Calculated properties

Bi<sub>2</sub>Se<sub>2</sub>Te, isolated sheet, +1.6% in-plane biaxial strain by LDA => lowest optical phonon frequency at Γ (imaginary shown as negative) 44.10 cm^-1
Mg2Zn3O5 (space group Imm2), -0.5% biaxial strain in the (001) plane by r2SCAN => hole eff. mass (directional harmonic avg.) 1.218 m_e, strain energy 0.216 meV per atom, average in-plane stress (tensile positive) -0.553 GPa